α-quartz SiO2 (P3221), interstitial N, net spin 1 μB at charge -2 and 0 μB at charge -3, in a metastable form at charge -3 by r²SCAN (remark: one charge is never the lowest (negative U); an unsure charge correction) => mass-weighted lattice relaxation ΔQ between the -2 and -3 charge states 9.60 amu^½ Å, maximum atomic displacement between charge states -2 and -3 0.67 Å
Si$_{3}$N$_{4}$ (amorphous, surface F: 4.3 nm⁻², surface NH: 4.3 nm⁻²), etch step (*N)2SiF2 + FNO(g) → (*N)SiF3 + *N(NO) (FNO breaking the Si-N back bond; once the site has reacted with 1 HF), attack on the 1.72 Å bond of the Si with pre-reaction bonds to F (1.58, 1.58 Å) and N (1.72, 1.74 Å), in a cell of 1.16 nm² by r2SCAN+rVV10 (remark: not checked against measurements; its edge-sharing tetrahedra may be unusually reactive; one patch of a glass that a learned potential made; one site of one small amorphous model; the surface is metastable, as it has a lower form) => energy of reaction (infinitely separated reactants to product) -1.20 eV
F⁻ + MoH$_{2}$F⁺ (rearranged) ion-pair channel of gas-phase MoH$_{2}$F$_{2}$ under electron impact by ωB97M-V//ωB97X-D3(BJ) (remark: not checked against measurements; a ground state's spin is unsure) => thermochemical reaction threshold ΔE(0 K) 10.16 eV
amorphous form of InGaZnO$_{4}$, O atom (bonded to 2 In and 1 Ga; 2.60 Å from the defect) at an O vacancy holding one H (charge -1; as H on metal; the missing O was bonded to 3 In and 1 Zn; nearest metals In at 2.1 Å, Zn at 2.3 Å, In at 2.5 Å, In at 2.8 Å and Ga at 3.0 Å) by r²SCAN (remark: such values missed their lab check; a learned potential made the glass; it may ionize in a larger cell; metals trap two of the electrons, and in HSE06 such forms are almost never as stable as charge +1; includes a lasting rearrangement of the glass) => ¹⁷O quadrupole coupling constant (C_Q) 6.12 MHz, electric-field-gradient (EFG) asymmetry η 0.35
the fifth transition state in the aqueous cleavage of the Si-N bond of Si(NH2)3-N(SiH3)2 (a cluster model of silicon nitride) by two HF, 3 further explicit waters, etchant at 1 mol/L, its parts already together, associative path; at this point: Si-N breaks by B3LYP-D4/C-PCM => Si–N_LG distance (LG: leaving group) 2.633 Å, absolute value of the imaginary frequency 82 cm-1
clean Si(100)-p(2×2) with buckled dimers, O atom (bonded to H and C) of intact adsorbed acetic acid, adsorption density 0.85 nm⁻² by r2SCAN+rVV10 => length of the O–H bond 0.97 Å, length of the O–C bond 1.39 Å, vertical position with respect to the top non-H surface atom prior to adsorption 2.1 Å
2-atom Ir cluster on bare Si0.5Ge0.5(100), with buckled dimers (p(2×2)), most stable isomer identified, with any surface reaction by rev-vdW-DF2 (remark: the same calculation in r2SCAN+rVV10 missed its lab check; an atom lies within the surface; may include a change of the surface itself; it reacts with the surface, and a lower structure may well be missing) => binding energy per atom relative to isolated adatoms (positive = bound) 0.59 eV
wurtzite AlN with B on 25% of the cation sites, with the dopants filling adjacent basal planes in turn, stress-free, Al36B12N48 cell by r2SCAN+rVV10 => cell volume per cation 19.54 Å^3, unit-cell c/a ratio 1.528, mean dimensionless internal parameter, u 0.3713
reactant complex of the gas-phase abstraction MoH2Cp2 + OH → MoHCp2 + H2O, spin doublet by PBE0-D3(BJ)//ωB97X-D3(BJ) (remark: not checked against measurements) => relative enthalpy at 298 K (vs. separated reactants) -120.1 kJ/mol
Hf$_{0.5}$Zr$_{0.5}$O$_{2}$, tetragonal, S.G. P42/nmc, 6.25% of cation sites occupied by Si, epitaxial constraint: polar phase (111), biaxial strain -2%, orientation of lowest energy for this phase, 1 SQS, Hf$_{15}$Zr$_{15}$Si$_{2}$O$_{64}$ by r2SCAN+rVV10 (remark: the tetragonal cell is distorted, and is tetragonal only on average) => cell volume per cation 33.34 Å^3, mean in-plane stress (tensile positive) -0.2 GPa
the gas-phase dissociative ionization e⁻ + TaHF2 → TaHF + F⁺ + 2 e⁻ by B2GP-PLYP-D3(BJ)//ωB97X-D3(BJ) (remark: not checked against measurements; a ground state's spin is unsure) => thermochemical reaction threshold ΔE(0 K) 24.34 eV
aqueous-phase Ge–H bond breaking by the OH⁻ ion in GeH(GeH$_{3}$)F-H (a molecular model of germanium), with 3 extra explicit water molecules and 1 M etchant, via an associative route by ωB97M-V/C-PCM//B3LYP-D4 (remark: this method missed its lab check; no saddle was found, so a constrained structure stands in for it; in ωB97M-V/SMD it lies below a neighboring minimum, so is no barrier from that side) => relative Gibbs energy of TS1 (Ge-O formation, 25 °C, separated reactants taken as zero) 33.8 kJ/mol
clean (0001) facet of Ru, reaction HfCl4 → HfCl3* + Cl* at a full inhibitor layer of acetylacetone (enol) (bound by Hacac → C5H7O2* + ½ H2; 2.5 per nm²), less one molecule per cell,, 1.57 nm² supercell by r2SCAN+rVV10 => reacting Hf-Cl distance at the transition state 3.09 Å, reacting Hf-Ru distance at the transition state 2.72 Å, reacting Cl-Ru distance at the transition state 3.38 Å
decomposition of adsorbed cyclo[CH$_{2}$CH$_{2}$CH$_{2}$CH$_{2}$CH$_{2}$CH] to adsorbed cyclo[CH$_{2}$CH$_{2}$CH$_{2}$CH$_{2}$CHCH] and adsorbed H on Si-terminated tetragonal MoSi$_{2}$(112) by harmonic transition-state theory on rev-vdW-DF2 (remark: this method missed its lab check on barriers) => log10(k$_{f}$/s⁻¹) at 200 °C -3.7, log10(k$_{f}$/s⁻¹) at 300 °C -0.7, log10(k$_{f}$/s⁻¹) at 400 °C 1.4, log10 of the reverse rate coefficient in s⁻¹ per surface site at 300 °C, for unit coverages of the reacting species 1.5
gas-phase abstraction reaction of MoOF$_{4}$ with CH$_{3}$ to give MoOF$_{3}$ and CH$_{3}$F by transition-state theory with Eckart tunneling on r2SCAN-D4//ωB97X-D3(BJ) (remark: not checked against measurements) => log10(k$_{∞}$/cm³ molecule⁻¹ s⁻¹) at 100 °C -15.1, log10(k$_{∞}$/cm³ molecule⁻¹ s⁻¹) at 200 °C -14.5, log10(k$_{∞}$/cm³ molecule⁻¹ s⁻¹) at 300 °C -14.0, log10(k$_{∞}$/cm³ molecule⁻¹ s⁻¹) at 400 °C -13.7
Ru(EtCp)2 adsorbed on bare Co(0001), molecular adsorption, coverage 0.68 nm⁻² by r2SCAN+rVV10 => q$_{ads}$ (Bader, net) -0.06 e, adsorbate-induced work-function shift, Δφ -1.28 eV, modulus of the adsorbate's Hirshfeld-projected spin magnetic moment 0.08 μ_B
monoclinic HfO$_{2}$ (P21/c) alloyed with Zr at 75% of the metal sites, fully relaxed, single Zr$_{24}$Hf$_{8}$O$_{64}$ SQS by r²SCAN (remark: not checked against measurements) => average ion-clamped dielectric constant ε$_{∞}$ 4.78
Mo(110) surface with a 1/2 ML (2×1) oxygen overlayer in threefold sites, Ru atom (in C6H8Ru; bonded to 4 C, and to O and 3 Mo of the surface) of reacted (benzene)(1,3-cyclohexadiene)ruthenium (split into C6H8Ru (on Mo and O) and C6H6 (with no bond to the surface)), adsorption density 0.89 nm⁻² by PBEsol ΔSCF on r2SCAN+rVV10 geometries (remark: its lab check passed, but had no case like this; its calibration, in a metal, may not carry over; other products may be lower; less sure for a transition metal in a compound) => Ru 3d5/2 XPS peak position on a Fermi-referenced binding-energy scale calibrated with one measured line 279.60 eV
reaction Ir(EtCp)(chd)* + O* → Ir(chd)* + cyclo[C(CH2CH3)(O)CHCHCHCH]* on Ir(111), chd: 1,3-cyclohexadiene by RPBE//rev-vdW-DF2 (remark: the path may rise further; only an estimate, as no saddle converged) => E$_{a}$ relative to separately adsorbed reactants 1.00 eV
isolated neutral Rb–Ag diatomic system, minimum-energy electronic state among those found by scalar-relativistic r2SCAN => relative energy E$_{rel}$ of the second-lowest vs. the lowest electronic configuration found at 0.8 Å 0.52 eV
polar orthorhombic (Pca21) HfO2 with Ta on 3.12% of the cation sites and N on 1.56% of the anion sites, stress-free, one quasi-random Hf31TaO63N cell, single domain, axis 1 the long one and 3 along the polarization as counted from fluorite by DFT-LDA (remark: not checked against measurements) => stiffness coefficient C11 433 GPa, stiffness coefficient C22 421 GPa, stiffness coefficient C33 409 GPa, stiffness coefficient C23 142 GPa, stiffness coefficient C13 136 GPa, stiffness coefficient C12 172 GPa
a-HfO$_{2}$ functionalized with OH at 6.7 groups/nm², intact adsorbed HfI4, adsorption density 0.84 nm⁻² by r2SCAN on r2SCAN+rVV10 geometries (remark: one small patch, and a learned potential made the glass) => change in vacuum level on adsorption (after minus before) 1.57 eV
wurtzite GaN doped with 16.7% Sc on the cation sites, (0001) film with ε$_{xx}$ = ε$_{yy}$ = -3% in the film plane, one Ga$_{40}$Sc$_{8}$N$_{48}$ SQS supercell, all dipoles reversed together via the layered hexagonal structure by r²SCAN (remark: not checked against measurements) => polarization reversal barrier 583.0 meV per formula unit, reaction energy of polarization switching, E$_{final}$ − E$_{initial}$, without dopant rearrangement 0.7 meV per formula unit
CuO(hfac) adsorbed on Cu(111), hfac: hexafluoroacetylacetonate by r2SCAN+rVV10//rev-vdW-DF2 (remark: the same calculation in rev-vdW-DF2 missed its lab check) => energy of formation from Cu(s), H$_{2}$O(g), CH$_{4}$(g), HF(g) and H$_{2}$(g) 10.44 eV